| Formula | Space group | Case | Theory | Result |
|---|---|---|---|---|
| Hf2Zr2S3Se5 | Pm | In substituting for Zr (next to 1 S and 5 Se), 1 in 4 | r2SCAN+D3(BJ) | unit-cell parameter a 6.448 Å; lattice parameter b 3.713 Å; cell length c 12.24 Å; avg. dopant–NN distance (6 neighbors) 2.724 Å; ΔV/V (per-atom volumes) 0.393 % |
| TiMo$_5$N$_6$ | I4/mmm | - | MACE-MPA-0 (machine-learned potential) | Voigt–Reuss–Hill shear modulus 88.81 GPa; aggregate Young's modulus Y (VRH) 235.9 GPa; maximum zone-centre phonon frequency ω$_{max}$ of the modelled cell 568.6 cm^-1; ΔE$_{mix}$ vs. Pm-3m MoN and Pm-3m TiN -41.00 meV per atom; ν$_H$ 0.328; longitudinal acoustic velocity (polycrystalline average) 7.010 km s⁻¹ |